DFT results

* AgCuAl [P3̄m1]: WC calculated Eg 0.0 eV